## hydroxylated α-cristobalite SiO2(101) (single silanols, 4.9 OH/nm²), reaction O-H* + Si2Cl6 + H2O → O-Si(SiCl3)Cl2* + HCl + H2O (first ligand exchange; SiCl3 = trichlorosilyl), 1.63 nm² cell
r2SCAN+rVV10 results
ΔZPE (adsorbed reactants → transition state): 0.00 eV
zero-point correction to ETS − E(separated reactants): 0.14 eV
zero-point correction to the co-adsorption energy of both molecules before reaction: 0.14 eV
ΔZPVE from isolated reactants to isolated products: -0.10 eV

## Si(100)-2×1 with the dangling bond of every dimer atom saturated by one H, etch step (*Si)2(*SiH)SiF + HF(g) + H2O(g) → (*Si)(*SiH)SiF2 + *SiH + H2O(g) (HF breaking the Si-Si back bond, with H2O as the proton's relay; doped with P; P in place of a subsurface Si, two bonds from the site), 1.18 nm² cell
r2SCAN+rVV10 results
remark: a state is metallic, and so sensitive to the k-mesh
ZPE correction to Ea (adsorbed state → TS): -0.15 eV
zero-point energy difference, transition state minus isolated reactants: 0.02 eV
zero-point energy correction to the co-adsorption energy of the two reactant molecules: 0.17 eV